{"compound": "Rh4InSn6", "space_group": "I-42m", "method": "r²SCAN", "enthalpy of formation [eV per atom]": -0.4}
{"compound": "TaNbNi₂Al₄ (010) surface", "space_group": "Cm", "system": "9.4 Å film", "method": "BEEF-vdW", "electron work function [eV]": 4.4}
{"compound": "Hg₆ZnCd₅Se₄Te₈", "space_group": "Fmm2", "method": "r²SCAN", "enthalpy of formation [eV per atom]": -0.4}
{"compound": "InGa3Al2N6", "space_group": "P2", "system": "neutral Ga vacancy (site 2 of 2), 24-atom cell, from the pure elements", "method": "r²SCAN", "formation energy E_f [eV]": 7.1}
{"compound": "HfZr₃Se₄Te₄", "space_group": "Cm", "system": "Sb-on-Te substitution (Sb_Te) (site 4 of 4), 6.25% Sb", "method": "r2SCAN+D3(BJ)", "unit-cell edge length a [Å]": 26.98, "b-axis length [Å]": 3.869, "lattice constant c [Å]": 6.687, "average nearest-neighbor distance at the 3-coordinate dopant site [Å]": 2.887, "relative variation of the volume per atom [%]": -0.471}
{"compound": "Co3In2O8", "space_group": "C2/m", "method": "PET-OMat-S (machine-learned potential)", "bulk modulus B0 [GPa]": 165}
{"compound": "ZrGa2-type TiAl₂", "system": "Cu-on-Al substitution (Cu_Al) (site 3 of 3), 1 in 24", "method": "r²SCAN", "density of electronic states g(E) within roughly 0.4 eV on either side of the Fermi level [states/eV per atom]": 0.473}
{"compound": "RbHgF₂Br (110) surface", "space_group": "P2₁/m", "system": "15.6 Å film", "method": "r²SCAN", "conduction band minimum below the vacuum level [eV]": 4.1}
{"compound": "La3Cu4P4", "space_group": "Immm", "system": "neutral La vacancy (14-fold site), 33-atom cell", "method": "HSE06", "density of electronic states g(E) within roughly 0.4 eV on either side of the Fermi level [states/eV per atom]": 0.222}
{"compound": "LaInZnSe₃", "space_group": "P2₁/m", "method": "PBEsol", "electron effective mass m* [m0]": 0.26}
{"compound": "SrAg₂Te₂", "space_group": "C2/c", "method": "HSE06", "enthalpy of formation [eV per atom]": -0.8}
{"compound": "FePd2Ni5", "space_group": "Pbam", "system": "neutral Fe vacancy, 32-atom cell", "method": "HSE06", "maximum atom-resolved spin moment [Bohr magnetons]": 3.592}